DFT results

We ran HSE06 hybrid DFT on a vacancy on the S sublattice in monoclinic Ba$_{2}$LaAg$_{5}$S$_{6}$ (space group C2/m) (4i position, fractional coordinates 0.41, 0, 0.26) (remark: further charges may be stable; From another starting structure this defect rearranged the whole cell, so a lower form exists, its energies are upper limits, and its levels may be wrong) and found that its (2+/0) transition level above the valence band is 0.87 eV and its (2+/0) transition level below the conduction band is 1.38 eV.
We ran r2SCAN meta-GGA on CuCrSe2 (space group R3m) and found that its convex hull distance ΔE$_{hull}$ is 37 meV/atom, its cohesive energy is 3.69 eV atom⁻¹ and its calculated density is 5.95 g cm⁻³.
When the (102) surface of Cu3In3SiSe8 (space group P-4) (ending in Se over Cu and CuSiSe, from the bulk band edges) is calculated with HSE06 hybrid DFT, the electron affinity χ is 4.4 eV.
When the (1 1 0) surface of cubic CaPt$_{4}$Au (space group F$\bar{4}$3m) (half a plane of Pt termination above CaPt$_{2}$Au) is calculated with r2SCAN meta-GGA, the surface energy is 1.4 J/m^2.
When the C–N complex ($\mathrm{C_{Al}}$–$\mathrm{N_{O}}$) in α-Al$_{2}$O$_{3}$ (space group R$\bar{3}$c) is calculated with r2SCAN meta-GGA, the E$_{b}$ for $\mathrm{C_{Al}}^{•}$ + $\mathrm{N_{O}}$′ → ($\mathrm{C_{Al}}$–$\mathrm{N_{O}}$)$^{×}$ (isolated defects minus complex) is 3.08 eV and the E$_{b}$ for $\mathrm{C_{Al}}$′ + $\mathrm{N_{O}}$′ → ($\mathrm{C_{Al}}$–$\mathrm{N_{O}}$)′′ (isolated defects minus complex) is 2.17 eV.
When a vacancy on the Se sublattice in orthorhombic Ba$_{3}$ThSe$_{5}$S$_{2}$ (space group Imm2) (Wyckoff position 4d (0, 0.4, 0.62), growth conditions most favorable for the defect) is calculated with r2SCAN+rVV10 with HSE06 band edges (remark: further charges may be stable), the defect formation energy at mid-gap is 0.64 eV.
When the Si–Y complex ($\mathrm{Si_{Ge}}$–$\mathrm{Y_{Ge}}$) in α-quartz GeO$_{2}$ (space group P3$_{1}$21) is calculated with r2SCAN meta-GGA (remark: Si_Ge–Y_Ge can rearrange into a lower defect; Y_Ge can rearrange into a lower defect), the E$_{b}$ for $\mathrm{Si_{Ge}}^{×}$ + $\mathrm{Y_{Ge}}^{×}$ → ($\mathrm{Si_{Ge}}$–$\mathrm{Y_{Ge}}$)$^{×}$ (isolated defects minus complex) is 0.10 eV and the E$_{b}$ for $\mathrm{Si_{Ge}}^{×}$ + $\mathrm{Y_{Ge}}$′ → ($\mathrm{Si_{Ge}}$–$\mathrm{Y_{Ge}}$)′ (isolated defects minus complex) is 0.06 eV.
When an As-on-S antisite in orthorhombic Cs$_{3}$AsS$_{4}$ (space group Pnma) (Wyckoff position 8d at (0.17, 0.59, 0.96)) is calculated with r2SCAN+rVV10 with HSE06 band edges, the unpaired electron count at charge +2 is 1, the unpaired electron count at charge +1 is 0.00, the unpaired electron count at charge 0 is 1 and the unpaired electron count at charge -1 is 0.00.